According to harmonic transition-state theory on r2SCAN+rVV10//rev-vdW-DF2, the elementary step SiHOC(CF₃)(CHC(CF₃)(O))* → SiH* + hfac* over Ru(0001) (hfac: hexafluoroacetylacetonate) (remark: the same calculation in rev-vdW-DF2 missed its lab check on barriers) has a log10 of the rate constant of the forward reaction in s⁻¹ at 200 °C of 8.9, a log10 of the rate constant of the forward reaction in s⁻¹ at 300 °C of 9.6, a log10 of the rate constant of the forward reaction in s⁻¹ at 400 °C of 10.1 and a lg(k_rev/s⁻¹) at 300 °C, site-normalised, unit coverages of 7.9.
At the harmonic transition-state theory on RPBE//rev-vdW-DF2 level, *MoF₅ + *Si → *MoF₄ + *SiF on Mo(110) shows a common logarithm of the rate constant of the forward reaction in s⁻¹ per site, at 200 °C and unit coverages of 5.1, a common logarithm of the rate constant of the forward reaction in s⁻¹ per site, at 300 °C and unit coverages of 6.5, a common logarithm of the rate constant of the forward reaction in s⁻¹ per site, at 400 °C and unit coverages of 7.5 and a lg(k_rev/s⁻¹) at 300 °C, site-normalised, unit coverages of -1.5.